LiCrTe2 in P-3m1 / TPSS (remark: doubtful: so small a gap may close between the k-points) / calculated band gap: 0.03 eV
MgScAlHfO6 in R3, No. 146 / r2SCAN+rVV10 / calculated lowest direct band-gap energy E_dir: 5.245 eV
Ti5Ge3Se in P63/mcm, No. 193 / MACE-MPA-0 (machine-learned potential) / lowest zone-center optical phonon frequency (negative if imaginary): 36.33 cm⁻¹
Au2AgIn in I4/mmm / r²SCAN (remark: doubtful) / avg. NN distance rNN: 2.936 Å / a-axis length: 4.271 Å / length of lattice vector c: 8.062 Å
SrPbZn2O2S2 in P3m1 / HSE06+BSE / median energy of optical excitations: 5.662 eV
barium gallium tantalum oxide (Ba2GaTaO6) in Fm-3m, No. 225 / HSE06 / calculated band gap: 5.54 eV
Ta-Mo compound TaMo7 in P4/mmm, No. 123 / PET-MAD-S 1.6 (machine-learned potential) / single-crystal elastic constant C44: 92.46 GPa / Voigt-Reuss-Hill Poisson ratio ν_VRH: 0.269 / longitudinal wave speed cL in a polycrystal: 5.230 km/s / aggregate shear-wave velocity VS: 2.941 km/s / Debye temperature from elastic wave velocities: 386.6 K
Sc2FeIr2CoAl2 in P-4m2, No. 115 / MACE-MPA-0 (machine-learned potential) / atomic volume: 14.6 A^3/atom